compound	symmetry	method	result
MnCr$_2$Ge	I$\bar{4}$m2	r²SCAN	volume per atom 14 Å³ per atom
GeMoO$_4$	P2$_1$/c	r²SCAN	density 6.35 g cm⁻³; formation energy with respect to competing phases 21 meV per atom; cohesive energy E$_c$ 5.42 eV/atom